Calculated properties

| crystal | space group | case | method | remark | result |
|---|---|---|---|---|---|
| α-Si3N4 | P31c | Cd on Si's site, on the 6c site with 4 N neighbours at a mean 1.73 Å | HSE | this charge state isn't settled | r_min(Cd–N), charge state q = -2 2.06 Å; displacement of Cd from the lattice site in charge state -2 0.07 Å; r_min(Cd–N), charge state q = -4 2.06 Å; displacement of Cd from the lattice site in charge state -4 0.09 Å |
| gas-phase reaction e + SbOBr3 → SbBr3 + O⁺ + 2e | - | - | CCSD(T)//ωB97X-D3(BJ) | not checked against measurements | reaction threshold energy from thermochemistry at 0 K 16.04 eV |
| an extra In atom in amorphous SiO2 of ordinary density, built by bond switching | - | mean over cells' lowest sites | HSE06 on r²SCAN geometries | not checked against measurements; the glass is a bond-switching model | trap level Et − Ev (3+/+) 0.61 eV; trap level Et − Ev (+/0) 5.89 eV |
| *CH3OH → *CH2OH + *H on Al3Ti(110) (Al-terminated) | - | - | harmonic transition-state theory on rev-vdW-DF2 | this method missed its lab check on barriers | log10(k1/s⁻¹), forward step, T = 200 °C -4.1; log10(k1/s⁻¹), forward step, T = 300 °C -1.3; log10(k1/s⁻¹), forward step, T = 400 °C 0.8; base-10 logarithm of the reactive sticking coefficient at 300 °C -11.6 |